A Cr atom (bonded to 6 C) of intact adsorbed Cr(CO)6 on hydroxylated monoclinic HfO2(-111) surface (2.3 terminal OH/nm², 2.3 bridging OH/nm²) (surface concentration Γ = 0.76 nm⁻²) was studied in r2SCAN ΔSCF on r2SCAN+rVV10 geometries (remark: its lab check passed, but had no case like this; its calibration, in a metal, may not carry over; a bond of the surface opens; less sure for a transition metal in a compound), where its core-level Cr 2p3/2 binding energy (from the vacuum level of the adsorbate-free surface, calibrated to one measured line) equals 579.93 eV.